First-principles data

(100) Ba2MgB2S6 surface (space group #12), t_film = 14.9 Å by LDA → electron affinity (EA) 2.94 eV
SrScAgSeTe2 (space group Cmcm), (110) surface, 8.1 Å film by r²SCAN → electron affinity (EA) 3.56 eV
CsCaMnCl6 (space group C2), (100) surface, 13.8 Å film by r²SCAN → electron affinity (EA) 6.20 eV
MgCdHgTe3 (space group Cm), (010) surface, 6.9 Å film by PBEsol → electron affinity (EA) 3.74 eV
(100) Rb2CaSn2Se4 surface (space group #12), t_film = 7.7 Å by HSE06 → electron affinity (EA) 2.82 eV
MgTe (magnesium telluride) (space group #136), (100)-oriented surface, t_film = 15.5 Å by WC → electron affinity (EA) 3.66 eV
K2SiH6 (potassium hexahydridosilicate) (space group #164), (11-20)-oriented surface, t_film = 5.3 Å by HSE06 → electron affinity (EA) 1.80 eV
SrSiAs2, (110) thin film, thickness ≈ 10 Å, indices referred to the ordered cell by HSE06 → electron affinity (EA) 2.92 eV
Al2PN (space group Cm), (010) surface, 10.4 Å film by PBEsol → electron affinity (EA) 3.28 eV
Cu2ZrS3 (space group P21/m), sheet, 2 layers by HISS (remark: doubtful: the cells may differ in a second way, such as a distortion that only some of them made, so their differences needn't come from the stated change) → electron affinity (EA) 4.32 eV
(010) Sn2BiSbTe5 surface (space group #8), t_film = 12.4 Å by rSCAN → electron affinity (EA) 3.98 eV
(100) Cs2MgBr4 surface (space group #139), t_film = 13.4 Å by r²SCAN → electron affinity (EA) 1.70 eV
(10-10) InGa3Al2N6 surface (space group #157), t_film = 9.6 Å by LDA → electron affinity (EA) 4.37 eV
CaO2 (calcium peroxide) (space group #71), (001)-oriented surface, t_film = 11.4 Å by LDA → electron affinity (EA) 2.40 eV
Al3As2Sb (space group P63mc), (10-10) surface, 7.1 Å film by WC → electron affinity (EA) 3.89 eV
ordered PtSe1.4Te0.6 (space group #8), 2D slab, number of layers: 2 by HSE06+D3(BJ) (remark: doubtful: this k-mesh is coarse for a metal) → electron affinity (EA) 5.02 eV
BeHgS2 (space group Pna21), (100) surface, 6.4 Å film by HSE12s → electron affinity (EA) 3.73 eV
(001) Sr3SeTe2 surface (space group #71), t_film = 6.9 Å by HSE06 → electron affinity (EA) 2.64 eV
(001) AgAs2 surface (space group #14), t_film = 15.4 Å by sX-LDA → electron affinity (EA) 4.97 eV
(010) Ga2AlAsSe3 surface (space group #8), t_film = 3.9 Å by MGGAC → electron affinity (EA) 3.24 eV
(110) BaSrMgAs2 surface (space group #36), t_film = 13.1 Å by LDA → electron affinity (EA) 2.32 eV
In2Al2NP3 (space group P3m1), (11-20) surface, 5.8 Å film by PBEsol → electron affinity (EA) 4.34 eV
LiLuF4 (lithium lutetium fluoride) (space group #88), (101)-oriented surface, t_film = 9.2 Å by r²SCAN+SOC → electron affinity (EA) 1.27 eV
CrPS3Te, sheet by r²SCAN → electron affinity (EA) 5.18 eV
(11-20) ordered Cs0.5K0.5ZnAs surface (space group #164), t_film = 10.5 Å by TASK → electron affinity (EA) 1.27 eV
(110) Pb2HgO2Cl2 surface (space group #12), t_film = 11.0 Å by r²SCAN → electron affinity (EA) 3.51 eV
(110) KLiMgO2 surface (space group #12), t_film = 9.5 Å by PBEsol → electron affinity (EA) 1.68 eV
RbCaSb (space group P4/nmm), (100) surface, 16.0 Å film by vdW-DF3-opt2 → electron affinity (EA) 2.71 eV
(100) ordered Mg0.2Cd0.8S0.6Te0.4 surface (space group #119), t_film = 6.5 Å by TM → electron affinity (EA) 3.91 eV
(10-10) MgVN2 surface (space group #166), t_film = 6.7 Å by HSE06 → electron affinity (EA) 3.89 eV
(001) NaFeGe2O6 surface (space group #15), t_film = 5.3 Å by MS1 (remark: not the ground state) → electron affinity (EA) 5.67 eV
Mg2PbS3 (space group P-3m1), (11-20) surface, 7.6 Å film by WC → electron affinity (EA) 3.42 eV